Calculated properties

ScZnAlO₄ (space group #160) (-1.5% biaxial strain in the (0001) plane) was studied in PBE, where its theoretical electronic band gap equals 3.56 eV. TlPbClI₂ (space group #123) (at 4.5 GPa) was studied in PW91, where its theoretical electronic band gap equals 0.24 eV. double perovskite Ba₂LuSbO₆ was studied in HSE06@PBE, where its theoretical electronic band gap equals 5.41 eV. ε-iron monosilicide (space group #198) (+2.4% uniaxial strain along [001]) was studied in LDA (remark: doubtful: the gap is so narrow that the bands may be crossed or inverted), where its theoretical electronic band gap equals 0.09 eV. Experiment gives unstrained FeSi (B20, P213) a band gap of 0.05 eV (at low temperature, approximate). InAlN₂ (space group #156) (+1% uniaxial strain along [0001], other dimensions held) was studied in PBE, where its theoretical electronic band gap equals 0.89 eV. As measured, Al0.5In0.5N (alloy, wurtzite, P63mc) has an optical gap of 2.56 eV (film, sputtered on sapphire, degenerate n-type 10^20-10^21 cm-3, Burstein-Moss shifted). NaAuBr₂ (space group #166) was studied in GW (G0W0 from PBE), where its theoretical electronic band gap equals 2.05 eV. Within PBE, Ag₂In₂SSe₃ (space group #5) (remark: doubtful: the gap is so narrow that the bands may be crossed or inverted) is found to have a theoretical electronic band gap of 0.12 eV. Within LDA, TiTaO4 (space group P-4m2) is found to have a theoretical electronic band gap of 0.00 eV.